Computed values

| formula | symmetry | system | functional | remark | result |
|---|---|---|---|---|---|
| OH-terminated m-HfO<sub>2</sub>(001) (7.6 bridging OH nm⁻²) | - | Ta atom (in C12H29N3Ta; bonded to 3 N, and to 3 O of the surface) of the adsorbed product of the step O-H* + Ta(NtBu)(NEt2)3 → O-Ta(NtBu)(NEt2)2* + HNEt2, surface coverage 0.95 nm⁻² | PBEsol ΔSCF on r2SCAN+rVV10 geometries | not checked against measurements; the product may have lower forms; less sure for a transition metal in a compound | core-level Ta 4f7/2 binding-energy shift (relative to Ta bonded to 4 N in gaseous Ta(NtBu)(NEt2)3) 0.41 eV |
| zincblende AlAs | No. 216 | As-site O complexed with As-site O (OAs–OAs), charge +2, C2v symmetry, atom: one of the defect's two O, with 3 Al as neighbours | r2SCAN | further local modes may be missing | on-site force constant along the stiffest axis (all other atoms fixed) 11.4 eV/Å²; self-force constant along the middle principal axis with the rest of the lattice frozen 10.0 eV/Å²; minimum principal value of the onsite force-constant tensor Φ<sub>ii</sub> (all other atoms clamped) 6.15 eV/Å² |
| polar orthorhombic (Pca21) ZrO<sub>2</sub> with Al on 6.25% of the cation sites and H on 3.12% of the anion sites | - | zero stress, single Zr<sub>30</sub>Al<sub>2</sub>O<sub>62</sub>H<sub>2</sub> SQS cell, homogeneous polarization switching with polar and spacer layers interchanged | HSE06 on r2SCAN+rVV10 geometries | not checked against measurements | ΔE<sub>sw</sub> (switching barrier) 36.2 meV per formula unit |
| Al(CH3CH(CH2)CH3)(Me-amd) adsorbed on Al-terminated NiAl(100) | - | Me-amd: N,N'-dimethylacetamidinate | rev-vdW-DF2 | - | longest C-N bond length in the adsorbate 1.54 Å |
| Si<sub>2</sub>Ti | No. 70 | niobium atoms randomly occupying titanium lattice sites, concentration 36% on the titanium sublattice, 11.9 per 100 sites overall | PBEsol | - | DOS at E<sub>F</sub> 0.19 states/(eV atom) |
| CHf | No. 225 | Sc dissolved, chemical potentials bounded by the elemental phases or spontaneous vacancy formation, competing compounds not considered | RPBE on r2SCAN geometries | the same calculation in r2SCAN missed its lab check; this route is in doubt | Hf-rich equilibrium activation enthalpy of diffusion via V_Hf, with its most stable site as the zero of energy 12.13 eV; equilibrium activation energy Q for diffusion via Hf vacancies in the C-rich limit, measured from its lowest-energy site 11.01 eV |
| surface reaction cyclo[CH(SiI)CHCHCHCH](ads) → cyclo[CH(Si)CHCHCHCH](ads) + I(ads) on ScSi(010) with Sc/Si termination (cell with c < a < b) | - | - | r2SCAN+rVV10//rev-vdW-DF2 | the same calculation in rev-vdW-DF2 missed its lab check | E<sub>TS</sub> − E<sub>IS</sub>, with the adsorbed reactant as initial state 0.06 eV |
| HfO<sub>4</sub>Zr | No. 4 | Zr-site Pt (PtZr), alloy with ordered site occupancies | r2SCAN | this charge state isn't settled | QTAIM charge of the Pt atom with the defect in the +4 charge state 1.94 e |
| COOH adsorbed on the (0001) surface of ruthenium precovered with 1.3 cod per nm² | - | 1.59 nm² cell, cod: 1,5-cyclooctadiene | rev-vdW-DF2 | - | d(O_ads–Ru_surf), shortest 2.18 Å; d(C_ads–Ru_surf), shortest 2.02 Å; longest O-C bond length in the adsorbate 1.35 Å; O-H bond length of the adsorbed species 0.98 Å |
| elementary step CHOH* → HCO* + H* on the Al/Cu-terminated η2-CuAl(001) surface, with cell axes ordered b < c < a | - | - | rev-vdW-DF2 | this method missed its lab check | E<sub>TS</sub> − E<sub>IS</sub>, with the adsorbed reactant as initial state 0.61 eV |
| wurtzite GaN | - | Ga-site Si complexed with a Ga vacancy (SiGa–VGa), charge -2, C1 symmetry, local vibrational mode: the 3rd highest of 6 found about its light atoms, mainly a stretch of N-Si | RPBE at r2SCAN's lattice | the defect has a further local mode, which wasn't calculated; may lie within the host's longitudinal optical band | harmonic wavenumber ν̃ 743 cm^-1 |
| amorphous In-Zn mixed oxide with a molar In-to-Zn ratio of 2:1 | - | O atom (of a hydroxyl; neighbours Zn at 2.02 Å (which has 4 O), Zn at 2.09 Å (4 O), In at 2.33 Å (6 O); H at 0.967 Å; 0.97 Å from the defect) at interstitial H (charge +1; as a hydroxyl; nearest metals Zn at 2.4 Å, Zn at 2.5 Å, Zn at 2.5 Å, In at 2.8 Å and Zn at 2.9 Å), spectrum broadened by 1 eV, photon energies calibrated using the experimental ZnO peak | r2SCAN with half a core hole | such values missed their lab check; a learned potential made the glass | oxygen K-edge XAS onset (0.25 Mb cross-section threshold) 533.54 eV; centre of gravity of the oxygen K-edge X-ray absorption spectrum over 528–548 eV 539.79 eV; oxygen K-shell absorption peak energy E<sub>p</sub> (only peak) 539.2 eV |
| reactant complex of the gas-phase oxidative addition Rh(EtCp) + HBr → RhH(EtCp)Br | - | in the S = 1 spin state | ωB97M-V//ωB97X-D3(BJ) | not checked against measurements | H<sub>rel</sub> (298 K, separated reactants as zero) -55.6 kJ mol⁻¹ |
| the reaction CH2CCHCO* → CHCCHCO* + H* on Al/Ru-terminated RuAl(110) | - | - | rev-vdW-DF2 | this method missed its lab check | E<sub>TS</sub> − E<sub>IS</sub>, with the adsorbed reactant as initial state 0.08 eV |
| Si–N bond cleavage by aqueous H<sub>2</sub>F<sub>3</sub>⁻ in the silicon nitride cluster model Si(NH<sub>2</sub>)(OH)<sub>2</sub>-N(SiH<sub>3</sub>)<sub>2</sub> | - | 1 M etchant, 3 more waters treated explicitly, associative channel | ωB97M-V/SMD//B3LYP-D4 | this method missed its lab check; in ωB97M-V/SMD it lies below a neighboring minimum, so is no barrier from that side | ΔG‡ of TS4 (Si–N bond scission) measured from the separated reactants at 25 °C -44.6 kJ mol⁻¹ |
| amorphous In-Ga oxide (In:Ga = 1:5) | - | Ga atom (bonded to 5 O; 3.71 Å from the defect) at an O vacancy (charge +2; the missing O was bonded to 1 In and 2 Ga; nearest metals Ga at 2.2 Å, Ga at 2.4 Å, Ga at 2.8 Å, Ga at 2.8 Å and In at 2.9 Å) | HSE06 on r2SCAN geometries | such values missed their lab check; a learned potential made the glass | ⁷¹Ga quadrupolar coupling constant C_Q 18.4 MHz |
| the gas-phase ion-pair formation e⁻ + Se(CF3)2 → Se(CF3)⁻ + CF3⁺ + e⁻ | - | - | CCSD(T)//ωB97X-D3(BJ) | not checked against measurements | 0 K thermochemical threshold energy 8.77 eV |
| HfO<sub>4</sub>Si | No. 141 | Si-site B complexed with O-site F (BSi–FO), energetically preferred configuration in each charge state | HSEsol | not checked against measurements | defect relaxation volume in charge state +1 at E<sub>F</sub> = E<sub>VBM</sub> -2.5 Å3; relaxation volume ΔV<sub>rel</sub> of the +1 charge state, Fermi energy at the conduction band edge 1.1 Å3 |
| amorphous 3:2:1 indium-gallium-zinc oxide | - | Ga atom (bonded to 4 O; 2.85 Å from the defect) at interstitial H (charge -1; as a hydroxyl; nearest metals In at 2.6 Å, Ga at 2.6 Å, In at 2.6 Å, In at 2.6 Å and Ga at 2.9 Å) | r2SCAN | such values missed their lab check; a learned potential made the glass; it may ionize in a larger cell; metals trap two of the electrons, and in HSE06 such forms are almost never as stable as charge +1; the sign means little, as η is near 1 | ⁷¹Ga quadrupolar coupling constant C_Q 18.7 MHz; EFG asymmetry parameter η 0.91 |
| hydroxylated α-cristobalite SiO<sub>2</sub>(101) (single silanols, 4.9 OH/nm²) | - | band of the O-H stretch of hydrogen-bonded OH bonded to Si (one mode per cell) at the reacting site after the step O-H* + HfCl4 → O-HfCl3* + HCl, slab model with a cell area of 1.6 nm² | rev-vdW-DF2 | such values missed their lab check in r2SCAN+rVV10; the product may have lower forms | band position (harmonic approximation) 3487 cm^-1 |
| I adsorbed on clean Ge(100)-p(2×2) with tilted dimers, 9.4 atoms/nm² | - | removal of one surface atom as GeI2(g), in-plane supercell area: 1.28 nm2 | rev-vdW-DF2//r2SCAN+rVV10 | not checked against measurements; a rebuilt layer, which a real surface needn't reach; an upper bound | E<sub>removal</sub> (easiest site found, any ligands from the surface) 1.14 eV |
| a-InGaZnO<sub>4</sub> with 6.9 surface OH sites per nm² | - | band of the rock of CH3 bonded to C (mixed with the C-C stretch of CH3 bonded to C; the 3rd highest in wavenumber of 3 such; 2 modes per cell) at the reacting site before the step O-H* + O-SiH2(NHtBu)* → (O)2SiH2* + tBuNH2 (earlier: SiH2(NHtBu)2 binds at O-H and loses NHtBu as tBuNH2), slab model with a cell area of 1.2 nm² | PBEsol | such values missed their lab check in r2SCAN+rVV10; one small patch, and a learned potential made the glass | intensity-weighted harmonic frequency ΣI_iω_i/ΣI_i 906 cm^-1 |
| interstitial O in amorphous Ga-Zn oxide (Ga:Zn = 1:2) | - | at a site where it rests at charge 0 as a peroxide ion, with O bonded to Ga at 1.97 Å, Zn at 2.29 Å, and O bonded to Zn at 2.05 Å, Ga at 2.11 Å, Zn at 2.21 Å | DD-PBE0 | a learned potential made the glass; not checked against measurements, and a related check on crystals missed; one site in one model | (0/2−) charge transition level below the CBM 1.64 eV; (0/2−) charge transition level above the VBM 2.36 eV |
| Al(CH3)2Cl adsorbed on Al/Rh-terminated RhAl(110) precovered with 15.8 Rh per nm² | - | 1.01 nm² cell | optB88-vdW//rev-vdW-DF2 | the same calculation in rev-vdW-DF2 missed its lab check on clean surfaces; an adsorbed state may be short-lived; it may split as it lands | E<sub>ads</sub> (negative if bound) -2.37 eV; shift in adsorption energy vs. the clean surface (positive if weaker) -0.80 eV |